Calculated properties

Q: What does HISS give for Ga_i near the amorphous SiO2/amorphous InGaZnO4 interface, model 2 (site in a-SiO2 at 2.3 Å from interface no. 2, coordinated by 4 O in the +3 state and by 1 O in the +1 state) (remark: one site in one model; not converged with the cell's size; its depth differs with its charge; the same calculation in HSE06 missed its lab check)?
A: The Hubbard U of the defect level, U_eff, with q = +2 as the middle charge state is -1.17 eV.

Q: What does r²SCAN+rVV10 give for the reaction Ge-Se + H2 → Ge-H + H-Se of one molecule with one Ge-Se bond in vitreous GeSe (one selected typical bond of 2.38 Å, first shell of 2 Se and 2 Ge around the attacked Ge and 2 Ge around the departing Se, whose bond angle is 105°) (remark: barely checked against measurements; a learned potential made the glass; other bonds change too; probably about 0.2 eV too low, to judge by coupled cluster on molecules)?
A: The energy of the activated complex relative to the free gas and the bare glass is 1.81 eV and the ΔE‡ relative to the molecule's lowest minimum beside the bond is 1.21 eV.

Task: estimate the DD-RSH-CAM result for an arsenic dopant on a magnesium site (AsMg) in ordered Mg0.5Zn0.5Se (P-4m2, tetragonal) (atomically ordered alloy).
Answer: PL FWHM (300 K, hole capture, initial charge 0) 0.55 eV

Task: estimate the RPBE//r²SCAN+rVV10 result for a neutral Se atom on P's site in H:GaP(001)-2×2 (1.18 nm² periodic cell with one H atom on every dimer) (remark: r2SCAN+rVV10 missed its lab check).
Answer: subsurface segregation energy from the ninth to the third atomic plane (negative if favourable) -0.31 eV, ΔE_seg, 9th → 5th atomic layer (< 0 if favourable) -0.08 eV and segregation energy from the ninth to the seventh atomic layer (negative if favourable) -0.10 eV

Task: estimate the optB88-vdW//rev-vdW-DF2 result for the reaction Ti(N(CH3)2)2Cl2(g) + 6 SiHCl3(g) → TiSi2(s) + 3 SiCl4(g) + 2 CH3NCH2(g) + SiCl2(g) + H2(g) + 6 HCl(g) (remark: this method missed its lab check, putting depositions too far uphill).
Answer: electronic energy of reaction 9.62 eV, reaction Gibbs energy at 200 °C with all gaseous species at partial pressures of 1 bar 5.52 eV, reaction Gibbs energy at 300 °C with all gaseous species at partial pressures of 1 bar 4.78 eV and reaction Gibbs energy at 400 °C with all gaseous species at partial pressures of 1 bar 4.03 eV

Task: estimate the optB88-vdW//rev-vdW-DF2 result for Al(CH3)2Cl* → Al(CH3)2* + Cl* on Al/Ir-terminated IrAl(110) with 7.8 Cl/nm² preadsorbed (in-plane cell area 1.02 nm²) (remark: the same calculation in rev-vdW-DF2 missed its lab check on clean surfaces' barriers; the surface itself rearranges; the layer rearranges into a higher form than its reference, and a lower one may exist; an adsorbed state may be short-lived; it may split as it lands; no saddle was found on the path; the reactant is unbound in this method, so this means little).
Answer: barrier along the proposed path, relative to the adsorbed reactant 1.12 eV

Q: What does r²SCAN+rVV10 give for the added Ni atom (originally bonded to 3 Ni) carrying 2 Cl and 1 TMEDA (TMEDA = tetramethylethylenediamine) on Ni(111) with an adatom (1.30 nm² cell) (remark: a state may be metastable)?
A: The Bader charge of the Ni atom is 0.60 e, the summed ligand Bader charge is -1.08 e, the outward movement of the Ni atom is 0.18 Å, the smallest bond length linking the nickel atom to the surface is 2.34 Å and the number of remaining Ni–surface bonds is 3.

Task: estimate the DFT-HSE06 result for cerium on a lattice site in diamond-cubic Ge (μ_i = μ_i(pure element) for every species) (remark: an unsure finite-size correction; a hybrid suits this metal reservoir poorly; not checked against measurements).
Answer: formation energy ΔE_f with the Fermi level at the center of the bandgap 0.74 eV, favoured charge state with the Fermi energy at the middle of the band gap -1 e and energy of formation for net charge -1 with the electron chemical potential at the VBM 1.12 eV

Q: What does DFT-r2SCAN give for an As vacancy–O complex in the interface region of Al2O3 on the Ga-terminated (001) surface of GaAs (1.7 Å deep in GaAs, from interface 1 at its cation-terminated top (001) face bordering Al2O3) (remark: one site in one model; shallow levels aren't counted)?
A: The stable charge state at the VBM of GaAs is 1 e and the stable charge state at the CBM of GaAs is -1 e.

Q: What does TASK on r²SCAN geometries give for GaAlAs2 (P-4m2) with C on 12.5% of the Al sites (1.4×10²¹ cm⁻³) (ordered alloy, periodic array of neutral dopants, at the undoped r2SCAN lattice, no spin-orbit coupling) (remark: not checked against measurements)?
A: The mag. moment/dopant is 0.75 μ_B, the local magnetic moment of C is 0.12 μ_B and the local magnetic moment on the neighbors of C is 0.16 μ_B.

Q: What does LAK on r²SCAN+rVV10 geometries give for γ-InSe (R3m) with Cl on 6.25% of the Se sites (1.1×10²¹ cm⁻³) (bulk layered crystal, periodic array of neutral dopants, site beside 3 In (in its layer's upper half, along z), at the undoped r2SCAN+rVV10 lattice, no spin-orbit coupling) (remark: not checked against measurements; the conduction band edge is ill-defined)?
A: The doping-induced shift of the lowest sublevel of the split conduction band edge (majority spin) is -0.511 eV, the spectral weight (lowest level of the split CB edge, majority spin) is 31 %, the shift of the second-lowest majority-spin component of the split CBM relative to the undoped CBM is 0.037 eV and the majority-spin spectral weight of the second-lowest level of the split bottom of the conduction band is 65 %.

Task: estimate the LAK on r²SCAN geometries result for an O atom (bonded to 2 Ga and 1 Zn; 2.94 Å from the defect) at an O vacancy (charge +2; the missing O was bonded to 2 In, 1 Ga and 1 Zn; nearest metals In at 2.3 Å, In at 2.5 Å, Ga at 2.5 Å, Zn at 2.5 Å and In at 3.3 Å) in amorphous 1:2:1 indium-gallium-zinc oxide (remark: such values missed their lab check; a learned potential made the glass).
Answer: ¹⁷O quadrupolar coupling constant C_Q 5.94 MHz

Q: What does DFT-r2SCAN give for an In atom (with a share of the trapped electrons; neighbours O at 2.10, 2.20, 2.24 and 2.26 Å; nearest metal In at 2.75 Å; 2.78 Å from the defect) at an O vacancy holding one H (charge -1; as H on metal; the missing O was bonded to 4 In; nearest metals In at 2.0 Å, In at 2.4 Å, Zn at 2.6 Å, In at 2.8 Å and In at 2.8 Å) in amorphous In-Ga-Zn oxide (In:Ga:Zn = 10:1:1) (remark: such values missed their lab check, which had only other elements; a learned potential made the glass; it may ionize in a larger cell; metals trap two of the electrons, and in HSE06 such forms are almost never as stable as charge +1; includes a lasting rearrangement of the glass)?
A: The ¹¹⁵In quadrupolar coupling constant C_Q is -262 MHz and the η (EFG) is 0.20.

Task: estimate the transition-state theory on r²SCAN+rVV10 result for the reaction CH4(g) → CH3* + H* (dissociative adsorption; CH3 goes to the In rest atom and H to the In adatom) at an adatom and the nearest rest atom (bare In and bare In) on clean InN(0001)-(2×2) surface with In adatoms (A = 1.30 nm² per surface cell) (remark: this method missed its lab check on barriers; the path was followed in a higher electronic state).
Answer: base-10 logarithm of the per-site rate (s⁻¹, per free site) of barrier crossing from the gas at 1 Torr and 400 °C -6.9, base-10 logarithm of the per-site rate (s⁻¹, per free site) of barrier crossing from the gas at 1 Torr and 550 °C -5.0 and base-10 logarithm of the per-site rate (s⁻¹, per free site) of barrier crossing from the gas at 1 Torr and 700 °C -3.6

Q: What does r²SCAN ΔSCF on HSE06 geometries give for an Al atom (bonded to 4 O at 1.70 to 1.84 Å; 3.0 Å from the defect's centre; 1.9 Å into the amorphous Al2O3 from the interface) at an O vacancy with added S (charge +2; 0.7 Å into the amorphous InGaZnO4 from the interface) in a stack of amorphous Al2O3 on an amorphous InGaZnO4 substrate (remark: atoms' shifts narrowly missed their lab check; one small model of the interface; includes a wider rearrangement of the stack; atoms move off their sites; the frozen core made Al's shifts 12% off in test molecules)?
A: The Al 2p chemical shift from the average binding energy in the bulk-like region of the amorphous Al2O3 in the absence of the defect is 0.52 eV.

Q: What does PBEsol on HSE06 geometries give for Ga on Zr's site in monoclinic ZrO2 (P21/c) (charge +1, spin 1, about C1 symmetry, nucleus: Zr with 7 O at 2.06 to 2.27 Å, 3.72 Å from the atom with the most spin) (remark: a lower, rearranged state exists; the isotropic part is numerically unsure by about 3 MHz; the isotropic part lacks core polarization)?
A: The a_iso(⁹¹Zr) is 5.43 MHz.

Task: estimate the DFT-PBEsol result for anatase TiO2 co-doped with 1 V on Ti and 1 N on O sites per 16 formula units (lowest-energy configuration found, zero stress, space group Pm, axes of the ideal anatase cell with a ≤ b) (remark: the same calculation in r2SCAN+rVV10 missed its lab check).
Answer: soft-mode frequency (E ∥ a) 234 cm⁻¹, frequency of the soft mode polarized along b 226 cm⁻¹, soft phonon frequency for polarization along c 326 cm⁻¹, proportion of the ionic dielectric response along a arising from the soft phonon 0.77, b-axis soft-mode contribution normalized to the b-axis ionic dielectric constant 0.10 and fraction of the c-axis ionic permittivity due to the soft mode 0.56

Q: What does RPBE give for a Si dangling bond (backed by two Si and one Ge, a centre of the Pb family) near the interface of SiO2/Si0.5Ge0.5(001) strained to Si (0.9 Å into the Si0.5Ge0.5 from interface 1, total charge 0, reaction: Si• + HCl → Si-Cl + H) (remark: one path at one site in one model; the released atom ends up bonded, not free; the products have a lower arrangement; not checked against measurements)?
A: The final-state energy, E_FS, with the bare neutral dangling bond and HCl in the gas phase as the energy zero is 0.79 eV.

Task: estimate the DFT-r2SCAN result for a Zn atom (bonded to 4 O; 3.66 Å from the defect) (the lower in shift of 2 such) at an O vacancy holding one H (charge -1; as H on metal; the missing O was bonded to 1 In and 3 Zn; nearest metals Zn at 1.9 Å, Zn at 2.0 Å, Zn at 2.1 Å, In at 2.6 Å and Zn at 3.1 Å) in amorphous In-Zn oxide (In:Zn = 1:5) (remark: not checked against measurements; a learned potential made the glass; metals trap two of the electrons, and in HSE06 such forms are almost never as stable as charge +1; without the cell's charged background, about 0.2 eV higher per unit of positive charge; with the core hole its sign may differ).
Answer: Zn 1s XPS binding energy shift (initial-state approximation) referenced to the mean of all Zn sites in the defect-free film -0.20 eV and initial-state Zn 1s core-level shift (CLS) from the same atom's binding energy in the pristine structure -0.09 eV

Q: What does r²SCAN-D4/SMD//B3LYP-D4 with no outer waters and a literature proton hydration energy give for the reaction [Co(C2H8N2)(H2O)4]³⁺ ⇌ [Co(C2H8N2)(OH)(H2O)3]²⁺ + H⁺ in aqueous solution (ligand, in any protonation state: ethylenediamine) (remark: the same calculation in ωB97M-V/SMD missed its lab check; the method's mean absolute error on like measurements is 4.0 log units)?
A: The acid dissociation exponent at 25 °C is -3.1.

Q: What does r²SCAN+rVV10 give for rearranged fluorinated m-HfO2(-111) with surface F, after HF adsorption to a coverage of 4.6 nm⁻² (surface area of 1.31 nm² per cell) (remark: a rebuilt layer, which a real surface needn't reach)?
A: The number of severed backbonds in the slab cell is 11.

Q: What does DFT-r2SCAN give for a free-standing 1.28 nm thick (0001) film of WC (P-6m2) (9 atomic layers, both faces W-terminated, with 6.8 Cl atoms/nm² adsorbed in an ordered layer on the top face, 300 K, current along [1-100]) (remark: not checked against measurements; the adsorbed atoms are so close that they probably repel and overlap)?
A: The G_ball/W is 5.75 G₀/nm, the ballistic conductance per unit area is 0.348 ×10¹⁵ S/m², the ballistic G/A as a fraction of the bulk value is 1.32, the conductivity relative to bulk at the same constant relaxation time is 1.06 and the ballistic conductance ratio G/G_clean (same crystallographic direction) is 0.885.

Task: estimate the r²SCAN with HSE06 band edges result for a magnesium dopant on an indium site (MgIn) in ordered In0.5Al0.5P (P-4m2, tetragonal) (remark: this method missed its lab check).
Answer: most positive stable charge 0.00 e and lowest stable charge state -1 e

Q: What does collision-limit rate theory on PBE0-D3(BJ)//ωB97X-D3(BJ) give for the gas-phase formation of TaH4I and HI from TaH3I2 and H2 by protonolysis (remark: the same calculation in ωB97M-V missed its lab check on rates; no saddle was found, and the real rate may be far lower)?
A: The decadic logarithm of an upper limit on the reaction rate constant in cm³ per molecule per second at 100 °C in the high-pressure limit is -33.9, the decadic logarithm of an upper limit on the reaction rate constant in cm³ per molecule per second at 200 °C in the high-pressure limit is -28.4, the decadic logarithm of an upper limit on the reaction rate constant in cm³ per molecule per second at 300 °C in the high-pressure limit is -24.8 and the decadic logarithm of an upper limit on the reaction rate constant in cm³ per molecule per second at 400 °C in the high-pressure limit is -22.3.